When AcIr2Ga4 [No. 62] is calculated with r²SCAN, the net moment is 0.0 μB per atom.
We ran r²SCAN on HoRh3As2 [No. 12] and found that its density is 10.42 g/cm³, its energy above competing phases is -3 meV/atom and its states at Fermi level is 0.28 per eV per atom.
We ran r2SCAN+rVV10 on the (103) facet of GaPb2Sb [No. 122] and found that its work function is 4.1 eV.
We ran r²SCAN on Ti2Fe3Ir [No. 194] and found that its volume is 14 Å³ per atom.
When the (112) facet of TaIrSi [No. 62] is calculated with r²SCAN, the work function is 4.7 eV.
When Hg2TeO5 [No. 15] is calculated with r²SCAN, the calculated band gap is 0.0 eV.
We ran HSEsol on HgZn7Sn8As16 [No. 82] and found that its energy of formation is -0.2 eV per atom.
When the (213) facet of beryllium diphosphide [No. 141] is calculated with r²SCAN, the surface energy is 1.1 J/m².
When Co6AlGe [No. 123] is calculated with r²SCAN, the shear modulus is 96 GPa and the Young's modulus is 248 GPa.
We ran r²SCAN on Bi3ZrGe6O18 [No. 143] and found that its shear modulus is 31 GPa and its Young's modulus is 79 GPa.
We ran r2SCAN+rVV10 on TiTaSe4 [No. 10] and found that its barrier to sliding is 2.82 meV/Å² and its barrier to sliding, at the harder gap if there are two is 2.82 meV/Å².
We ran r²SCAN on the (101) facet of CuAu-type NiPt and found that its adsorption energy of CO by r2SCAN is -1.649 eV.
When the (0001) facet of zirconium(IV) molybdate [No. 164] is calculated with r²SCAN, the ionization potential is 9.2 eV.
When Y6ZnGe2S14 [No. 143] is calculated with r²SCAN, the volume is 21 Å³ per atom.
When the (11-20) surface of GaAlSb2 [R3m] is calculated with the study of adsorption in HSE06+D4 (starting from r2SCAN's structures), the adsorption energy of CO by HSE06+D4 is -0.72 eV.
When the (101) facet of AgCuHgSnTe4 [No. 82] is calculated with r²SCAN, the surface energy is 0.3 J/m².